Calculated properties

wurtzite Zn0.67Mg0.33O with Ga on 8.33% of the cation sites and compensating vacancies on 4.17% of the cation sites (stress-free, one quasi-random Zn26Mg16Ga4O48 cell, uniform polarization reversal through the layered hexagonal structure) was studied in DFT (LDA) (remark: not checked against measurements), where its energy barrier to polarisation reversal, ΔE_b equals 27.7 meV per formula unit and its total energy change on polarization reversal with the dopant configuration frozen equals 15.3 meV per formula unit.

Rh on Mg's site in MgO [Fm-3m] (charge +2, spin 1/2, about D4h symmetry, nucleus: O with 1 Rh at 1.99 Å and 5 Mg at 2.15 to 2.29 Å, 1.99 Å from the atom with the most spin, mean of 4 alike) was studied in hybrid DFT (HSE06), where its ¹⁷O A_iso equals -5.25 MHz, its uniaxial hyperfine constant b of the oxygen-17 nucleus (A∥ = a + 2b) equals -12.4 MHz, its e²qQ/h for ¹⁷O equals -5.33 MHz, its asymmetry parameter η equals 0.50, its spin-up minus spin-down electron count in the atom's Voronoi cell equals 0.065 electrons and its s contribution to the site's PAW-sphere spin magnetisation equals 0.001 electrons.

A Ga atom (neighbours O at 1.82, 1.83, 1.90 and 1.97 Å; nearest metal Ga at 2.82 Å; 1.86 Å from the defect) at an O vacancy (charge +2; the missing O was bonded to 1 In and 2 Ga; nearest metals Ga at 1.9 Å, Ga at 2.1 Å, In at 2.1 Å, In at 3.3 Å and Ga at 3.5 Å) in a-In–Ga–Zn–O with cation ratio In:Ga:Zn = 3:2:1 was studied in LAK on r2SCAN geometries (remark: such values missed their lab check; a learned potential made the glass; includes a lasting rearrangement of the glass), where its ⁷¹Ga quadrupolar coupling constant C_Q equals 24.5 MHz and its electric field gradient asymmetry parameter equals 0.33.

The reaction Y-O + H2 → Y-H + H-O of one molecule with one Y-O bond in glassy Y2O3 (product state at one 2.32 Å bond chosen for a low-energy transition state, attacked Y bonded to 6 O, leaving O bonded to 3 Y at 96° and 131° to that bond) was studied in r2SCAN+rVV10 (remark: a learned potential made the glass; other bonds change too), where its atoms-in-molecules (AIM) charge on the Y undergoing attack equals 2.16 e, its partial charge (Bader) on the leaving O equals -1.42 e, its Bader charge of the molecule's attacking hydrogen equals -0.63 e and its net atomic charge of the transferred H from Bader analysis equals 0.55 e.